- monoclinic hafnium oxide, complex formed by substitutional tin on the hafnium site and substitutional zirconium on the hafnium site, charge -1, spin 1/2, about C1 symmetry: hybrid DFT (HSE06) (remark: this charge is never the stable one) total spin population on the Hf atoms 0.07 electrons, total spin population on the O atoms 0.50 electrons, total spin population on the Sn atoms 0.41 electrons, total spin population on the Zr atoms 0.02 electrons
- HZO (HfZrO4) (space group #7), complex formed by substitutional strontium on the hafnium site and substitutional tungsten on the hafnium site, polar orthorhombic phase, Hf and Zr in alternate (001) planes, charge -2, spin 1, about C1 symmetry: hybrid DFT (HSE06) total spin population on the Hf atoms 0.02 electrons, total spin population on the O atoms 0.41 electrons, total spin population on the Sr atoms 0.00 electrons, total spin population on the W atoms 1.51 electrons, total spin population on the Zr atoms 0.06 electrons